Simulation summary

third transition state in the aqueous cleavage of the Zr-N bond of ZrF3-NHZr(OH)3 (a cluster model of the oxidised surface of a nitride of Zr) by H2O2 (keeping its O-O bond), 3 further explicit waters, etchant at 1 mol/L, a path on which the metal first binds the new group; at this point: Zr-O forms and Zr-N breaks by ωB97M-V/SMD//B3LYP-D4 -> Zr-N Wiberg bond order (bond to the leaving group) 0.05, IAO net charge q(Zr) of the central atom 1.89 e, intrinsic atomic orbital (IAO) charge of the departing nitrogen -0.97 e